Simulation summary

compound, symmetry, system, functional, remark, e-ph resistivity at 300 K (I ∥ ab) [micro-ohm cm], phonon resistivity ρph parallel to c at T = 300 K [micro-ohm cm], λe-ph, electronic mean free path ℓ at 300 K [nm]
AgNiPtZn, I-4m2, -, DFT (r2SCAN), -, 6.206, 5.205, 0.207, 16.24
AgSc4Zn, P4/mmm, -, DFT (r2SCAN), -, 89.95, 109.9, 0.598, 1.960
AlMoW, I4mm, -, DFT (r2SCAN), -, 60.59, 34.17, 1.310, 2.687
RuRh3Al4, P4/mmm, -, DFT (r2SCAN), -, 4.739, 4.019, 0.104, 51.75
As2Ga3N, P3m1, external pressure of 1.5 GPa, DFT-PBEsol, doubtful, 66.61, 161.4, 0.195, 10.61
Mg3Y, P6_3/mmc, in the unit cell of YAl3, DFT (r2SCAN), -, 40.65, 25.62, 0.330, 5.706
CuPt2Zr, I4/mmm, -, DFT (r2SCAN), -, 14.53, 7.274, 0.204, 13.11
PRhTa, P-62m, -, DFT-PBEsol, doubtful, 98.59, 64.35, 0.383, 5.090
Hf2SnAs3, P-4m2, on the lattice of Hf2GeAs3, DFT-PBEsol, -, 16.75, 94.51, 0.365, 9.855
BaLuTe2, R-3m, -, DFT (r2SCAN), -, 24.39, 29.95, 0.287, 8.785
C2MoTa, P6_3/mmc, in the unit cell of MoVC2, DFT-PBEsol, -, 17.03, 38.19, 0.585, 4.426
CuPt2Ta, I4/mmm, -, DFT (r2SCAN), -, 32.18, 24.25, 0.200, 14.15